DFT results

TaCN3 (R32); r2SCAN+rVV10; mean atomic volume 9.7 Å³/atom
Ca$_2$SnS$_4$ (Cmmm); r2SCAN+rVV10; B$_0$ 48 GPa